| Compound | Case | Theory | Remark | Result |
|---|---|---|---|---|
| interstitial O in non-crystalline Ga-Zn oxide of metal ratio Ga:Zn = 1:5 | at a site where it rests at charge 0 as a peroxide ion, with O bonded to Zn at 2.01 Å, Zn at 2.05 Å, Zn at 2.08 Å, and O bonded to Zn at 2.00 Å, Zn at 2.14 Å, Fermi level at the conduction band minimum, against ½O2 | HISS | a learned potential made the glass; not checked against measurements, and a related check on crystals missed; a single hole may be bound too weakly; one site in one model; a lower form of another sort isn't counted | E_f (q = -1) -0.13 eV |
| Cl on O's site in amorphous In-Zn oxide (In:Zn = 2:1) | at an O site originally bonded to In at 2.07 Å, In at 2.15 Å, In at 2.23 Å, In at 2.52 Å, Fermi level at the conduction band minimum, against ½Cl2 and ½O2 | HSE | a learned potential made the glass; not checked against measurements; one site in one model; includes a lasting rearrangement of the glass | E_f (q = +1) 0.95 eV |
| an interstitial N2 molecule in amorphous In2O3 | at a site beside a void where it rests at charge 0 as an N2 molecule, with N bonded to no metal, and N bonded to no metal, Fermi level at the conduction band minimum, against N2 gas | HSE06 (relaxed in HSE06) | a learned potential made the glass; not checked against measurements; without dispersion; one site in one model | E_f (q = 0) 1.11 eV |
| CH3C(CH)O adsorbate on Ru(0001) | - | RPBE//rev-vdW-DF2 | the same calculation in rev-vdW-DF2 missed its lab check | E_f [CH4(g)/H2O(g)/H2(g) reference] 3.33 eV |
| W(N(CH3)2)2 adsorbed on W(110) | - | rev-vdW-DF2 | this method missed its lab check | E_form using solid W and CH4, NH3 and H2 gases as references 1.51 eV |
| Ir(CH2CHCH)(ads) on IrAl(110) with Al/Ir termination | - | optB88-vdW//rev-vdW-DF2 | the same calculation in rev-vdW-DF2 missed its lab check | energy of formation from Ir(s), CH4(g) and H2(g) 3.54 eV |
| Cl_O defect in amorphous InGaZnO4 with a low mass density of 5.53 g cm⁻³ | at an O site originally bonded to Ga at 1.85 Å, Zn at 1.93 Å, In at 2.14 Å, Fermi level at the conduction band minimum, against ½Cl2 and ½O2 | HSE06 (relaxed in HSE06) | a learned potential made the glass; not checked against measurements; one site in one model; the ion has left its site, so it's more like an interstitial near a neutral vacancy; includes a lasting rearrangement of the glass | E_f (q = -1) 1.56 eV |
| an O vacancy holding one H in amorphous In-Ga oxide (In:Ga = 1:5) | mean over sites, Fermi level at the conduction band minimum, against ½O2 and ½H2 | HSE | a learned potential made the glass; not checked against measurements | E_f (q = +1) 3.81 eV |